Simulation summary

When magnesium-site lead in ScMg$_3$ [Pm$\bar{3}$m, cubic] (1 in every 24 substituted) is calculated with DFT-PBEsol, the lattice constant a is 4.479 Å, the mean dopant-site bond length (CN = 12) is 3.160 Å and the ΔV/V (per-atom volumes) is -0.061 %.